DFT results

| Formula | System | Theory | Remark | A_iso(¹⁷⁷Hf) [MHz] | ¹⁷⁷Hf dipolar HFC A_dip (A∥ = A_iso + 2A_dip) [MHz] |
|---|---|---|---|---|---|
| m-HfO₂ | Ta on the Hf site neighboring a N interstitial, charge -3, spin 1/2, about C1 symmetry, nucleus: Hf with 7 O at 2.04 to 2.65 Å and 1 N at 2.14 Å, 3.02 Å from the atom with the most spin | DD-PBE0 on HSE06 geometries | hardly checked against measurements for such a metal; the isotropic part lacks core polarization | -12.3 | -1.18 |